Simulation summary

[r2SCAN with HSE06 band edges] Si(111) contacted by CaBi2 (remark: this method failed its lab check): Schottky barrier to the conduction band = 0.80 eV, Schottky barrier to the valence band = 0.32 eV
[r2SCAN with HSE06 band edges] 3C-SiC(001) contacted by Hf2Pd (remark: this method failed its lab check): Schottky barrier to the conduction band = 0.22 eV, Schottky barrier to the valence band = 2.01 eV
[r2SCAN with HSE06 band edges] Ga2AsP(110) contacted by LaB6 (remark: this method failed its lab check): Schottky barrier to the conduction band = 0.95 eV, Schottky barrier to the valence band = 0.86 eV
[r2SCAN with HSE06 band edges] BAs(110) contacted by Ag (remark: this method failed a lab check: a barrier's change between two contacts on one III–V crystal; this method failed a lab check: a barrier's change between two nitrides or other such compounds on Si or Ge): Schottky barrier to the conduction band = 1.42 eV, Schottky barrier to the valence band = 0.34 eV
[r2SCAN with HSE06 band edges] β-Ga2O3(100) contacted by Cr3B4 (remark: this method failed its lab check): Schottky barrier to the conduction band = 0.16 eV, Schottky barrier to the valence band = 4.02 eV
[r2SCAN with hybrid band edges] 4H-SiC covered by a-Tb0.9B0.1O1.5 (remark: a learned potential made the glass; this method failed a lab check: barrier for electrons; 4f levels left out): conduction band discontinuity (Tb0.9B0.1O1.5 minus 4H-SiC) = -0.098 eV
[r2SCAN with HSE06 band edges] c-BN(110) contacted by ScNiGa2 (remark: this method failed its lab check): Schottky barrier to the conduction band = 2.11 eV, Schottky barrier to the valence band = 3.67 eV
[r2SCAN with HSE06 band edges] diamond(111) contacted by HfZn2 (remark: this method failed its lab check): Schottky barrier to the conduction band = 4.10 eV, Schottky barrier to the valence band = 1.20 eV
[r2SCAN with HSE06 band edges] AlSb(001) contacted by α-FeSi2 (remark: this method failed a lab check: a barrier's change between two contacts on one III–V crystal; this method failed a lab check: a barrier's change between two nitrides or other such compounds on Si or Ge): Schottky barrier to the conduction band = 0.95 eV, Schottky barrier to the valence band = 0.62 eV
[r2SCAN+rVV10 with HSE06 band edges] NaCl-type ErAs(100)/rhombohedral MoS2(0001) Schottky contact (remark: this method failed a lab check: a barrier's change between two metals on one substrate; 4f levels left out): Schottky barrier to the conduction band = 0.30 eV, Schottky barrier to the valence band = 1.11 eV
[r2SCAN with HSE06 band edges] V3Si on BP(110) (remark: this method failed a lab check: a barrier's change between two contacts on one III–V crystal; this method failed a lab check: a barrier's change between two nitrides or other such compounds on Si or Ge): Schottky barrier to the conduction band = 1.30 eV, Schottky barrier to the valence band = 0.65 eV
[r2SCAN+rVV10 with HSE06 band edges] Y(0001) in contact with BaF2(111): Schottky barrier to the conduction band = 1.54 eV
[r2SCAN with HSE06 band edges] CdSe(0001) contacted by ZrVSi (remark: this method failed its lab check): Schottky barrier to the conduction band = -0.75 eV, Schottky barrier to the valence band = 2.16 eV
[r2SCAN with HSE06 band edges] Mg on GaSb(001) (remark: this method failed a lab check: a barrier's change between two contacts on one III–V crystal; this method failed a lab check: a barrier's change between two nitrides or other such compounds on Si or Ge): Schottky barrier to the conduction band = 0.27 eV, Schottky barrier to the valence band = 0.26 eV; vs experiment: Mg on GaSb: Schottky barrier for electrons = 0.3 eV (300 K, n-type, highest reported value)
[r2SCAN with HSE06 band edges] GaN(000-1) contacted by Ca5Sb3 (remark: this method failed its lab check): Schottky barrier to the conduction band = 0.45 eV, Schottky barrier to the valence band = 2.70 eV
[r2SCAN with HSE06 band edges] Ge(111) contacted by NiGa (remark: this method failed its lab check): Schottky barrier to the conduction band = 0.53 eV, Schottky barrier to the valence band = 0.13 eV
[r2SCAN with HSE06 band edges] AlGaAs2(001) contacted by TiIr3 (remark: this method failed its lab check): Schottky barrier to the conduction band = 0.76 eV, Schottky barrier to the valence band = 0.98 eV
[r2SCAN+rVV10 with HSE06 band edges] Cu(111) in contact with Sr-terminated SrHfO3(010): Schottky barrier to the conduction band = 2.53 eV
[r2SCAN+rVV10 with HSE06 band edges] tetragonal WSi2(001)/cubic Cs2PtCl6(100) Schottky contact (remark: this method failed a lab check: a barrier's change between two metals on one substrate): Schottky barrier to the conduction band = 1.40 eV, Schottky barrier to the valence band = 1.76 eV
[r2SCAN+rVV10 with HSE06 band edges] Pm-3n Nb3Sn(111) on R-3m NaTmS2(0001) (remark: this method failed a lab check: a barrier's change between two metals on one substrate; 4f levels left out): Schottky barrier to the conduction band = 0.38 eV, Schottky barrier to the valence band = 2.79 eV
[r2SCAN with HSE06 band edges] Ga2AsP(110) contacted by Yb3Ge5 (remark: this method failed a lab check: a barrier's change between two contacts on one III–V crystal; this method failed a lab check: a barrier's change between two nitrides or other such compounds on Si or Ge): Schottky barrier to the conduction band = 0.91 eV, Schottky barrier to the valence band = 0.90 eV
[HSE06] C in place of Ge or Si at the interface of C49-TiSi2(010) on Si0.5Ge0.5(001), 1.62×10¹⁴ per cm² (remark: another sort of site lies lower; a lone dopant may differ; an idealized interface; the same calculation in r2SCAN failed its lab check): electron SBH = 0.51 eV, hole Schottky barrier height = 0.42 eV
[r2SCAN+rVV10 with HSE06 band edges] α-Pt2Si(100)/GaSe(0001) [P6_3/mmc] Schottky contact (remark: this method failed a lab check: a barrier's change between two metals on one substrate): Schottky barrier to the conduction band = 0.69 eV, Schottky barrier to the valence band = 1.11 eV
[r2SCAN with HSE06 band edges] PtBi2 on c-BN(001) (remark: this method failed its lab check): Schottky barrier to the conduction band = 2.43 eV, Schottky barrier to the valence band = 3.35 eV
[r2SCAN with HSE06 band edges] Si(110) contacted by Zr2Si, with C segregated at the interface (remark: this method failed its lab check): Schottky barrier to the conduction band = 0.35 eV, Schottky barrier to the valence band = 0.77 eV
[r2SCAN+rVV10 with HSE06 band edges] In(101) contact to 1L ZrS2 (remark: this method failed a lab check: a barrier's change between two contacts, against spectra): Schottky barrier to the conduction band = 0.283 eV, Schottky barrier to the valence band = 1.703 eV
[r2SCAN+rVV10 with HSE06 band edges] orthorhombic TiSi(110)/cubic Si(100) Schottky contact (remark: this method failed a lab check: a barrier's change between two metals on one substrate): Schottky barrier to the conduction band = 0.58 eV, Schottky barrier to the valence band = 0.54 eV
[r2SCAN+rVV10 with HSE06 band edges] 1T-PtTe2(0001)/rhombohedral RbTbS2(0001) Schottky contact (remark: this method failed a lab check: a barrier's change between two metals on one substrate; 4f levels left out): Schottky barrier to the conduction band = 2.86 eV, Schottky barrier to the valence band = 0.26 eV
[r2SCAN+rVV10 with HSE06 band edges] cubic ScPt(110)/tetragonal AlInAs2(112) [zincblende (110)] Schottky contact (remark: this method failed a lab check: a barrier's change between two metals on one substrate): Schottky barrier to the conduction band = 0.31 eV, Schottky barrier to the valence band = 1.09 eV
[r2SCAN with HSE06 band edges] 6H-SiC(000-1) contacted by Rh3Se8 (remark: this method failed its lab check): Schottky barrier to the conduction band = 1.59 eV, Schottky barrier to the valence band = 1.32 eV
[r2SCAN+rVV10 with HSE06 band edges] P4/mmm SrNb4O6(001) on F-43m CdS(100) (remark: this method failed a lab check: a barrier's change between two metals on one substrate): Schottky barrier to the conduction band = -0.26 eV, Schottky barrier to the valence band = 2.37 eV
[r2SCAN with hybrid band edges] GaN covered by a-Nb0.8Hf0.2O1.75N0.44 (remark: a learned potential made the glass; this method failed a lab check: barrier for electrons): conduction band discontinuity (Nb0.8Hf0.2O1.75N0.44 minus GaN) = 0.621 eV